Simulation summary

GW (G0W0@r2SCAN) predicts that Ba₂Ca₂BiAsO (I4mm) has a calculated band gap of 1.28 eV.
DFT-r2SCAN predicts that Mn₅Se₈ (F4̄3m) has a calculated band gap of 0.00 eV.
r2SCAN+rVV10 predicts that Ti₃VTe₈ (R3̄m) has a calculated band gap of 0.00 eV.
DFT-HSE06 gives Mn₃GeBr₈ (R3̄m) a calculated band gap of 3.79 eV.
DFT-HSE06 predicts that Tl₃Bi₂NpSe₆ (C2/m) has a calculated band gap of 1.06 eV.
DFT-HSE06 gives CaEuAu2Bi2 (P3m1) a calculated band gap of 0.00 eV.
DFT-r2SCAN predicts that YMnAl4 (Pmma) has a calculated band gap of 0.00 eV.
DFT-HSE06 gives C₂H₈BrN (C2/c) a calculated band gap of 6.11 eV.
DFT-HSE06 gives GdYV₂O₈ (I4̄m2) a calculated band gap of 4.47 eV.
DFT-HSE06 gives perovskite KMgF₃ (Pm3̄m) a calculated band gap of 9.61 eV.
r2SCAN+U gives Rb₂ZnCo₃F₁₂ (P1̄) a calculated band gap of 0.64 eV.
r2SCAN+U+rVV10 predicts that MoSeBr₃ (P2/c) has a calculated band gap of 1.70 eV.
DFT-HSE06 gives Rb₂Ga₂Se₃ (C2/m) a calculated band gap of 2.01 eV.
DFT-r2SCAN gives CaPt₃Ga₆ (P2₁/m) a calculated band gap of 0.00 eV.
r2SCAN+rVV10 predicts that Tl3Np2VSe6 (C2/m) has a calculated band gap of 0.00 eV.
DFT-HSE06 gives BaSrF4 (P4/mmm) a calculated band gap of 8.53 eV.
DFT-r2SCAN predicts that La₄Pt₇ (C222) has a calculated band gap of 0.00 eV.
DFT-HSE06 gives Ca₃Mg₂Cu₂As₄ (P3̄m1) a calculated band gap of 0.92 eV.
DFT-HSE06 predicts that RbMgBr₃ (P6₃/mmc) has a calculated band gap of 5.23 eV.
DFT-r2SCAN predicts that Pd₄Pt₄In (I4/mmm) has a calculated band gap of 0.00 eV.
DFT-HSE06 gives Sc₂ZnSi₂ (P4/mbm) a calculated band gap of 0.00 eV.
DFT-HSE06 gives K₃NdDy₂Se₆ (C2/m) (remark: 4f levels left out) a calculated band gap of 2.67 eV.
r2SCAN+rVV10 predicts that K₂CaSnTe₄ (I4̄2m) has a calculated band gap of 1.32 eV.
DFT-HSE06 gives Y₆GeS₄ (Cmcm) a calculated band gap of 0.00 eV.